DFT results

Q: What does LDA give for TiTa₂NbMo₄ [R3̄m, #166]?
A: The D(E) averaged from about 0.2 eV below to about 0.2 eV above EF is 0.946 states/eV per atom.

Task: estimate the HSE06 result for the (001) surface of NiBi2O6 [P42/mnm] (9.8 Å film).
Answer: computed bandgap energy 0.00 eV

Task: estimate the r2SCAN result for the (0001) surface of RuRh3 [P63/mmc] (4.3 Å film).
Answer: average nearest-neighbour interatomic distance 2.552 Å, film thickness measured between the outermost atomic centers 2.108 Å and minimum interatomic distance 2.552 Å

Task: estimate the HSE06 result for the (100) face of CaRhPtGa₂ [P4/nmm, #129] (slab thickness = 6.4 Å) (remark: doubtful: it includes the strain energy of another functional's geometry).
Answer: specific surface energy 1.24 J/m^2

Q: What does HSE06 give for a neutral fluorine vacancy defect (6-fold site) in Cs₂KZrOF₅ [I4mm, #107] (30 atoms per supercell, pure elements as reference) (remark: doubtful: it includes the strain energy of another functional's geometry)?
A: The E_f is 6.56 eV.

Task: estimate the SG4 result for Sr₄Po₃S [Pm3̄m, #221].
Answer: harmonic mean of the directional hole effective masses 0.266 mₑ

Q: What does HSE06 give for the (110) face of Zr₂AuZn [P4/mmm, #123] (slab thickness = 6.6 Å)?
A: The workfunction is 3.83 eV.

Task: estimate the vdW-DF2 result for the (110) face of Pt₃Cu [P4/mmm, #123] (slab thickness = 3.9 Å) (remark: doubtful: it includes the strain energy of another functional's geometry).
Answer: specific surface energy 1.24 J/m^2

Q: What does HSE06 give for Sr₂Zn₄Ga₃Ge [C222, #21]?
A: The D(E) averaged from about 0.4 eV below to about 0.4 eV above EF is 0.304 states/eV per atom.

Q: What does PBEsol give for NbZnGa [P4/nmm, #129]?
A: The computed bandgap energy is 0.00 eV.

Task: estimate the PBEsol result for SrGa₂Si₂ [P3̄m1, #164].
Answer: D(E) averaged from about 0.2 eV below to about 0.2 eV above EF 0.196 states/eV per atom

Q: What does rev-vdW-DF2 give for the (100) face of Bi₂S₂Se [Immm, #71] (slab thickness = 12.2 Å) (remark: doubtful: it includes the strain energy of another functional's geometry)?
A: The specific surface energy is 0.42 J/m^2.